Computed values

According to G0W0 from r2SCAN + r2SCAN relaxation energies, the Ta interstitial (Taᵢ) in ferroelectric orthorhombic HfO₂ (remark: a lower state may be missing; spin-orbit coupling matters here, and is left out; less sure for a partly filled d or f shell; the host's gap may be too narrow; not converged with the cell's size; not checked against measurements) has a transition level above valence band (+1/-1) of 5.21 eV.